Calculated properties

1. H_i near a-SiO2 on β-Ga2O3(-201), 5.2 Å into the β-Ga2O3 from interface 1, bonded to 1 O at charge +1, bonded to 1 Ga at charge -1: HSE06 (remark: one site in one model; a metastable level; the H stays a proton, with its electrons on the stack's own atoms; this method missed its lab check) transition level above valence band of β-Ga2O3 (0/-1) 3.13 eV, transition level below conduction band of β-Ga2O3 (0/-1) 1.06 eV, transition level above valence band of amorphous SiO2 (0/-1) 3.96 eV, transition level below conduction band of amorphous SiO2 (0/-1) 3.52 eV